intermetallic MgMoRuIr in F-43m, cubic, in the MgTaRuIr lattice | PBEsol (remark: without LO-TO splitting) | ω_max(Γ): 327 1/cm
scandium indium gallium nitride (Sc3In3GaN7) in R3m, rhombohedral | PBEsol (remark: without LO-TO splitting) | ω_max(Γ): 634 1/cm
intermetallic Fe5Co in Cmmm, orthorhombic, in the Fe5Ir lattice | r2SCAN (remark: without LO-TO splitting) | ω_max(Γ): 267 1/cm
ordered SnS0.8Te0.2 in C2/m, monoclinic | PET-OMAD-S (machine-learned potential) (remark: without LO-TO splitting) | ω_max(Γ): 214 1/cm
Sr2CaInO in P4/mmm | HSE12s (remark: without LO-TO splitting) | ω_max(Γ): 337 1/cm
InGa2BSb4 in R3m, rhombohedral | MACE-MPA-0 (machine-learned potential) (remark: without LO-TO splitting) | ω_max(Γ): 452 1/cm
Be4Te3Se in Amm2, +2% biaxial strain in the (010) plane | PBEsol (remark: without LO-TO splitting) | ω_max(Γ): 512 1/cm
intermetallic TiNbVW in F-43m, cubic, at a pressure of 6 GPa | HSE06 (remark: without LO-TO splitting) | ω_max(Γ): 241 1/cm
lithium aluminum iridium oxide (Li2AlIrO4) in P2/m, monoclinic, biaxially strained by -1% in the (100) plane | r2SCAN (remark: without LO-TO splitting) | ω_max(Γ): 634 1/cm
YLuO3 in Pnma, +1.5% biaxial strain in the (001) plane | r2SCAN (remark: without LO-TO splitting) | ω_max(Γ): 645 1/cm
sodium silver chloride (NaAg4Cl5) in I4/mmm, tetragonal, ε_[001] = -0.75%, uniaxial | PET-MAD-S 1.6+D3(BJ) (machine-learned potential) (remark: without LO-TO splitting) | ω_max(Γ): 215 1/cm
rhombohedral Bi in R-3m, rhombohedral, biaxially strained by +0.8% in the (11-20) plane | r2SCAN (remark: without LO-TO splitting) | ω_max(Γ): 114 1/cm [lab value: unstrained Bi (A7, R-3m): highest zone-centre phonon = 2.9 THz (A1g mode, pump-probe coherent phonon)]